Simulation summary

compound & space group & method & result \\
\hline
Hf2NbBi & P4/mmm, no. 123 & SCAN+rVV10 & volume per atom 20.8 A^3/atom \\
In6GaAs7 & R3m, no. 160 & r2SCAN50 & theoretical direct band gap 2.580 eV \\